{"formula": "tetragonal LaZrBi", "sg": "P4/nmm", "xc": "HSE06 hybrid DFT", "elastic constant C33 [GPa]": 131.7, "elastic constant C44 [GPa]": 34.69, "polycrystalline Poisson's ratio ν (Hill average)": 0.290, "isotropic aggregate VP [km s⁻¹]": 3.803, "transverse wave speed cT in a polycrystalline solid [km s⁻¹]": 2.070, "Debye temperature from elastic constants [K]": 223.2}
{"formula": "orthorhombic molybdenum digermanide", "sg": "Fddd", "xc": "r2SCAN meta-GGA", "calculated VBM–CBM gap [eV]": 0.00, "experiment": "MoGe2 (phase not stated): band gap = 0 eV (metallic, no gap)"}
{"formula": "Rb2PdH2", "sg": "I4/mmm", "xc": "sX-LDA", "calculated smallest direct gap [eV]": 1.879, "hole conductivity effective mass (directional harmonic mean) [m_0]": 2.803}
{"formula": "tetragonal Sr2RuAgSi2", "sg": "P-4m2", "xc": "r2SCAN+rVV10", "near-Fermi-level density of states (DOS, window half-width ≈ 0.2 eV) [states/eV per atom]": 0.473}
{"formula": "tetragonal TaNb2Mo5", "sg": "I4/mmm", "xc": "HISS", "calculated VBM–CBM gap [eV]": 0.00}
{"formula": "trigonal manganese ditelluride", "sg": "P-3m1", "case": "keeping the VTe2 lattice", "xc": "r2SCAN+rVV10", "near-Fermi-level density of states (DOS, window half-width ≈ 0.2 eV) [states/eV per atom]": 0.418, "avg. Fermi velocity vF [10⁵ m/s]": 6.221, "DOS spin polarization near EF [%]": 71.68, "maximum spin magnetic moment on a single atom [μB]": 3.564, "experiment": "unstrained MnTe2 (pyrite, Pa-3): ordered moment = 5 μB (for Mn)"}
{"formula": "rhombohedral Cs2TeN2", "sg": "R-3m", "xc": "HSE06 hybrid DFT", "calculated smallest direct gap [eV]": 2.437}
{"formula": "tetragonal Ti2Cu4Ni2B", "sg": "I4/mmm", "xc": "HSE06 hybrid DFT", "V/N [Å3/atom]": 12.1}
{"formula": "TiV2Mn3", "sg": "P4/mmm", "xc": "PET-OMat-S (machine-learned potential)", "V/N [Å3/atom]": 12.3}
{"formula": "hexagonal ScInSe2", "sg": "P6_3/mmc", "case": "-2% equibiaxial strain in (0001)", "xc": "GGA-PBEsol", "V/N [Å3/atom]": 23.4}
{"formula": "orthorhombic Hf2ZrIn3", "sg": "Cmmm", "xc": "GGA-PBEsol", "E_f [eV/atom]": -0.28}
{"formula": "Al3PAs2", "sg": "P3m1", "case": "at 1.5 GPa", "xc": "RS-DDH", "calculated smallest direct gap [eV]": 3.031}
{"formula": "orthorhombic Mo2SnPb3", "sg": "Fmm2", "xc": "GGA-PBEsol", "V/N [Å3/atom]": 21.7}
{"formula": "indium(II) telluride-II", "xc": "PET-OMAD-S (machine-learned potential)", "remark": "without LO-TO splitting", "top zone-centre optical mode [cm^-1]": 88}
{"formula": "SnSiGe2", "sg": "P-4m2", "case": "-1.5% biaxial strain in the (001) plane", "xc": "PBE0", "calculated VBM–CBM gap [eV]": 1.29}
{"formula": "BaSrBiBr", "sg": "R-3m", "xc": "r2SCAN meta-GGA", "density [g/cm3]": 5.023, "mean distance to the closest neighbouring atom [Å]": 3.326, "unit-cell edge length a [Å]": 5.491, "c-axis lattice parameter [Å]": 39.03, "average nearest-neighbor distance around Sr (CN = 4) [Å]": 3.365}
{"formula": "orthorhombic CaZn2AlSi", "sg": "Imm2", "xc": "HSE06 hybrid DFT", "calculated VBM–CBM gap [eV]": 0.00}
{"formula": "orthorhombic Zr2AuZn", "sg": "Cmmm", "xc": "HSE06 hybrid DFT", "E_f [eV/atom]": -0.35}
{"formula": "cubic CdLa3O", "sg": "Pm-3m", "case": "+2% [110] uniaxial strain", "xc": "HSE12s", "remark": "doubtful", "near-Fermi-level density of states (DOS, window half-width ≈ 0.2 eV) [states/eV per atom]": 0.574}
{"formula": "MgHg4Se5", "sg": "R3m", "xc": "GGA-PBEsol", "calculated VBM–CBM gap [eV]": 0.00}
{"formula": "tetragonal SrCdO2", "sg": "P4/mmm", "xc": "MS-B86bl", "E_f [eV/atom]": -1.72}
{"formula": "RbK2LaBr6", "sg": "R3", "case": "+0.5% biaxial strain in the (0001) plane", "xc": "GGA-PBEsol", "ε(0)": 5.7}
{"formula": "tetragonal KNaO", "sg": "P4/nmm", "xc": "HSE06 hybrid DFT", "E_f [eV/atom]": -1.10}
{"formula": "tetragonal Cu2CdI4", "sg": "I-42m", "xc": "GGA-PBEsol", "elastic constant C13 [GPa]": 15.94, "elastic constant C33 [GPa]": 26.21, "elastic constant C44 [GPa]": 12.38, "polycrystalline Poisson's ratio ν (Hill average)": 0.296, "isotropic aggregate VP [km s⁻¹]": 2.495, "transverse wave speed cT in a polycrystalline solid [km s⁻¹]": 1.344}
{"formula": "orthorhombic TaW2Mo", "sg": "Immm", "xc": "r2SCAN+D3(BJ)-ATM+SOC", "near-Fermi-level density of states (DOS, window half-width ≈ 0.4 eV) [states/eV per atom]": 0.397}
{"formula": "wurtzite CdS", "sg": "P63mc", "case": "at 1.5 GPa", "xc": "DD-r2SCANH", "calculated smallest direct gap [eV]": 2.620, "experiment": "CdS (P63mc) at ambient pressure: band gap = 2.4 eV (295 K)"}
{"formula": "HfWSi2C4", "sg": "P3m1", "xc": "GGA-PBEsol", "remark": "without LO-TO splitting", "top zone-centre optical mode [cm^-1]": 748}
{"formula": "orthorhombic Cs2H2FCl3", "sg": "Fmm2", "case": "-1.2% [100] uniaxial strain", "xc": "AM05", "elastic strain energy [meV per atom]": 0.242, "uniaxial stress σ (positive in tension) [GPa]": -0.172}
{"formula": "rhombohedral CaScS2", "sg": "R-3m", "xc": "r2SCAN meta-GGA", "density [g/cm3]": 3.103, "mean distance to the closest neighbouring atom [Å]": 2.679, "unit-cell edge length a [Å]": 3.808, "c-axis lattice parameter [Å]": 19.07, "mean Sc-site bond distance (CN = 6) [Å]": 2.644}
{"formula": "rhombohedral In5Al3As8", "sg": "R3m", "xc": "GGA-PBEsol", "remark": "without LO-TO splitting", "top zone-centre optical mode [cm^-1]": 364}
{"formula": "La2PtCuZn4", "sg": "Amm2", "xc": "r2SCAN meta-GGA", "E_f [eV/atom]": -0.54}
{"formula": "hexagonal YRuAl", "sg": "P-6m2", "xc": "vdW-DF2", "E_f [eV/atom]": -0.57}